Simulation summary

According to DFT-HSE06, SrAgBr$_{2}$Cl (P2$_{1}$/m) has a calculated VBM–CBM gap of 3.55 eV.
According to DFT-r2SCAN, HfRh$_{4}$Zn$_{2}$Ge (P4/mmm) has a dip position in the reflection spectrum of 650 nm and a reflectivity at the dip wavelength of 47 %.
According to DFT-r2SCAN, Y$_{2}$Cu$_{4}$AlSi$_{3}$ (P$\bar{4}$m2) has an imaginary dielectric function ε$_{2}$ (interband only) at 0.5 eV of 61, an imaginary dielectric function ε$_{2}$ (interband only) at 0.75 eV of 28, an imaginary dielectric function ε$_{2}$ (interband only) at 1 eV of 22, an imaginary dielectric function ε$_{2}$ (interband only) at 1.25 eV of 16, an imaginary dielectric function ε$_{2}$ (interband only) at 1.5 eV of 14 and an imaginary dielectric function ε$_{2}$ (interband only) at 2 eV of 16.
At the DFT-r2SCAN level, Al7 Au3 Pr1 (R-3c) shows a shear elastic modulus of 71.3 GPa, a Young's modulus of 176 GPa, a Poisson's ratio ν of 0.23, a density of 7.59 g/cm³, a bulk modulus of 109 GPa and a universal anisotropy index A^U of 0.23.
According to DFT-HSE06, Y$_{4}$MgS$_{5}$ (I4/m) has a calculated VBM–CBM gap of 0.00 eV.
According to DFT-r2SCAN, La$_{2}$Pt$_{3}$Zn$_{2}$ (Cmcm) (remark: metallic, and in good metals electrons carry most of the heat) has a ratio of bulk modulus to shear modulus of 4.86, a longitudinal acoustic velocity of 3.44 km s⁻¹, a shear-wave speed c$_{s}$ of 1.38 km s⁻¹, an average sound velocity of 1.57 km s⁻¹, a Debye temperature θ$_{D}$ of 169 K and a κ$_{min}$ of 0.45 W m-1 K-1.
At the DFT-r2SCAN level, Ti$_{2}$TaGe (P4/mmm) shows an avg. Im ε$_{inter}$ for λ from 800 to 2500 nm of 35.
At the r2SCAN+U level, VSb3(PO4)6 (P1) shows a heat of formation of -2.22 eV atom⁻¹.
According to DFT-r2SCAN, CaGeSeO$_{6}$ (P$\bar{3}$1c) has an electric field gradient V$_{zz}$ at Ca of -2.38 ×10²¹ V/m², an EFG asymmetry parameter η at the Ca site of 0.00, a Ca quadrupolar coupling constant C$_{Q}$ (absolute value) of 2.35 MHz, a highest Ca NQR frequency of 0.504 MHz, an electric field gradient V$_{zz}$ at Ge of 2.07 ×10²¹ V/m² and an EFG asymmetry parameter η at the Ge site of 0.00.
At the r2SCAN+U level, Rb$_{2}$CaNiF$_{6}$ (Fm$\bar{3}$m) shows a m$_{e}$* (DOS) of 47 m_e, an effective density of states at the conduction band edge at 300 K of 8.1e+21 cm^-3, a separation between the lowest conduction band and the next one of the same spin of 0.00 eV, an effective mass (holes) of 36 m_e, a density-of-states mass m$_{d}$* for holes of 36 m_e and a hole effective density of states (Nv) at 300 K of 5.5e+21 cm^-3.
At the DFT-HSE06 level, C$_{10}$H$_{8}$N$_{2}$O$_{2}$ (Pc) shows a calculated direct band gap of 4.07 eV and a calculated E$_{g}$^SOC of 4.07 eV.
According to DFT-r2SCAN, Ag$_{2}$SiS$_{3}$ (C2/c) has a mean Bader atomic volume of silver of 22.7 Å^3, a mean Bader atomic volume of silicon of 5.9 Å^3 and a mean Bader atomic volume of sulfur of 25.7 Å^3.